Cs2ZnSn in #63, temperature: 300, doping: 20 by r2SCAN's bands with HSE06's correction to the gap (with spin-orbit coupling) -> theoretical E_g with SOC (negative values indicate band overlap) 1.06 eV